Calculated properties

We ran PBEsol on In2AlP3 (Cm) and found that its mean distance from the P site to its first shell of neighbours is 2.874 Å. When the Ta-Nb-Al compound Ta2NbAl9 (Fmmm, no. 69) is calculated with r2SCAN (remark: doubtful), the resistivity at 300 K is 25 μΩ cm.